First-principles data

hydroxylated α-cristobalite SiO2(101) (single silanols, 4.9 OH/nm²), band of the Si-O stretch of OH bonded to Si (mixed with the bend of OH bonded to Si; motion of the slab's own bonds; 5 modes per cell) at the reacting site before the step O-H* + HfCp(NMe2)3 → O-Hf(NMe2)3* + CpH, A_cell = 1.6 nm² | r2SCAN+rVV10 (remark: not checked against measurements) | integrated IR absorption intensity per cell, polarised along the surface normal: 370 km/mol